Formula & System & Method & Remark & Result \\
\hline
amorphous SiO$_2$ film surface with an areal OH density of 4.1/nm² & reaction O-H* + Ti(NMe2)4 → O-Ti(NMe2)3* + HNMe2 (Ti(NMe2)4 = tetrakis(dimethylamido)titanium) at a full inhibitor layer of bis(dimethylamino)dimethylsilane (bound by SiMe2(NMe2)2 + H* → SiC4H12N* + C2H7N; 2.1 per nm²), cell footprint 1.45 nm² & ωB97M-V//r2SCAN+rVV10 & not checked against measurements; an unconfirmed saddle; one patch of a glass that a learned potential made; the slab has a lower form & transition-state energy (relative to the separated reactants) -0.35 eV; activation barrier (from the adsorbed state) 0.44 eV; shift of the transition-state energy by the inhibitor (inhibited less uninhibited surface, each at its best site) 0.99 eV \\
amorphous Si3N4 with 4.3 NH2 and 4.3 NH per nm² & reaction RuCpEt(CO)2 → RuC9H10O2* (in which the surface's Si-N bond parts; RuCpEt(CO)2 = dicarbonyl(cyclopentadienyl)(ethyl)ruthenium) at a full inhibitor layer of acetic acid (bound by AcOH + NH2* → C2H3O2* + NH3; 4.3 per nm²), 1.16 nm² cell & rev-vdW-DF2//r2SCAN+rVV10 & not checked against measurements; its edge-sharing tetrahedra may be unusually reactive; one patch of a glass that a learned potential made; the slab has a lower form & transition-state energy (relative to the separated reactants) 1.00 eV; activation barrier (from the adsorbed state) 1.72 eV; shift of the transition-state energy by the inhibitor (inhibited less uninhibited surface, each at its best site) 0.61 eV; reaction energy (from the separated reactants to the adsorbed products) -0.27 eV \\
amorphous HfO$_2$ film surface with an areal OH density of 6.7/nm² & reaction [C2H3O2]* + Ru(EtCp)2 → EtCp* + [C2H3O2]Ru(EtCp)* (Ru(EtCp)2 = bis(ethylcyclopentadienyl)ruthenium) at a full inhibitor layer of acetic acid (bound by AcOH + OH* → C2H3O2* + H2O; 6.7 per nm²), less one molecule per cell,, cell footprint 1.19 nm² & ωB97M-V//r2SCAN+rVV10 & not checked against measurements; from a constrained structure, not a true saddle; one patch of a glass that a learned potential made & transition-state energy (relative to the separated reactants) 3.98 eV; activation barrier (from the adsorbed state) 4.75 eV \\
pristine Ru(0001) & reaction [C6H13S]* + HfCl4 → Cl* + [C6H13S]HfCl3 at a full inhibitor layer of hexanethiol (bound by HexSH → C6H13S* + ½ H2; 5.7 per nm²), cell footprint 1.57 nm² & r2SCAN+rVV10 & not checked against measurements; from a constrained structure, not a true saddle; the top may be a constrained point on the way into the layer & transition-state energy (relative to the separated reactants) 2.20 eV \\
bare W(110) & reaction MoOCl4 → MoOCl3* + Cl* at a full inhibitor layer of trimethoxy(propyl)silane (bound by Si(nPr)(OMe)3 → SiC5H13O2* + CH2O* + ½ H2; 2.0 per nm²), less one molecule per cell,, 1.48 nm² cell & rev-vdW-DF2//r2SCAN+rVV10 & not checked against measurements; an unconfirmed saddle; other bonds change too; the reference layer relaxed to a lower form & transition-state energy (relative to the separated reactants) -5.74 eV; activation barrier (from the adsorbed state) 0.11 eV \\
amorphous Al$_2$O$_3$ film surface with an areal OH density of 7.2/nm² & reaction O-H* + HfCl4 → O-HfCl3* + HCl at a full inhibitor layer of butylphosphonic acid (bound by BuPO3H2 + OH* → PC4H10O3* + H2O; 5.4 per nm²), less one molecule per cell,, cell footprint 1.11 nm² & optB88-vdW//r2SCAN+rVV10 & not checked against measurements; from a constrained structure, not a true saddle; one patch of a glass that a learned potential made; the products lie above the transition state; the reference layer relaxed to a lower form; the slab has a lower form; the top may be a constrained point on the way into the layer & transition-state energy (relative to the separated reactants) -0.45 eV; shift of the transition-state energy by the inhibitor (inhibited less uninhibited surface, each at its best site) 1.07 eV \\
bare TiN(100) surface & reaction [C5H4N]* + MoO2Cl2 → Cl* + [C5H4N]MoO2Cl* at a full inhibitor layer of pyridine (bound by pyridine → C5H4N* + ½ H2; 4.5 per nm²), less one molecule per cell,, cell footprint 1.78 nm² & optB88-vdW//r2SCAN+rVV10 & not checked against measurements; from a constrained structure, not a true saddle; the top may be a constrained point on the way into the layer & transition-state energy (relative to the separated reactants) -0.50 eV \\
pristine Mo(110) & reaction AlEt3 → AlEt2* + Et* (AlEt3 = triethylaluminium) at a full inhibitor layer of aniline (bound by aniline → C6H6N* + ½ H2; 2.6 per nm²), less one molecule per cell,, cell footprint 1.54 nm² & rev-vdW-DF2//r2SCAN+rVV10 & not checked against measurements; an unconfirmed saddle & transition-state energy (relative to the separated reactants) -1.46 eV; activation barrier (from the adsorbed state) 0.40 eV; shift of the transition-state energy by the inhibitor (inhibited less uninhibited surface, each at its best site) 0.69 eV \\
bare Cu(111) & reaction Ru(tmm)(CO)3 → Ru(tmm)(CO)2* + CO* (Ru(tmm)(CO)3 = tricarbonyl(trimethylenemethane)ruthenium) at a full inhibitor layer of trichloro(propyl)silane (bound by Si(nPr)Cl3 → SiC3H7Cl2* + Cl*; 2.0 per nm²), 1.48 nm² cell & r2SCAN+rVV10 & not checked against measurements; a spectator ligand has slipped on or left its metal; the inhibitors move aside, over an unknown barrier & transition-state energy (relative to the separated reactants) 1.42 eV; activation barrier (from the adsorbed state) 1.98 eV; shift of the transition-state energy by the inhibitor (inhibited less uninhibited surface, each at its best site) 2.17 eV; reaction energy (from the separated reactants to the adsorbed products) 1.38 eV \\